Computed values

Ge3LaPt(100) slab in P2/m, 4.2 Å film | hybrid DFT (HSE06) | D(E) averaged from about 0.2 eV below to about 0.2 eV above E_F: 0.463 states/eV per atom
HfSi2Ti2(101) slab in P4/mbm, 10.5 Å film | HISS | D(E) averaged from about 0.2 eV below to about 0.2 eV above E_F: 0.492 states/eV per atom
CuTi3Zn2 in P4/mmm | HSE03 | D(E) averaged from about 0.2 eV below to about 0.2 eV above E_F: 0.890 states/eV per atom
AgLa2Sn2(100) slab in P4/mbm, 11.4 Å film | DFT (r2SCAN) | D(E) averaged from about 0.2 eV below to about 0.2 eV above E_F: 0.670 states/eV per atom
CNNbTi(001) slab in C2/m, 15.5 Å film | DFT (r2SCAN) | D(E) averaged from about 0.2 eV below to about 0.2 eV above E_F: 0.367 states/eV per atom
LaGeI in P-3m1, sheet, 1 layer | SCAN+rVV10 (remark: doubtful) | D(E) averaged from about 0.2 eV below to about 0.2 eV above E_F: 0.295 states/eV per atom
CaPd2Sn, slab model of the (100) surface, about 8 Å thick (on the ordered crystal's own axes), with Pb for the outermost Sn | HISS | D(E) averaged from about 0.2 eV below to about 0.2 eV above E_F: 0.445 states/eV per atom
Sc4Ir2Pt in R-3m | DFT (PBEsol) | D(E) averaged from about 0.2 eV below to about 0.2 eV above E_F: 0.508 states/eV per atom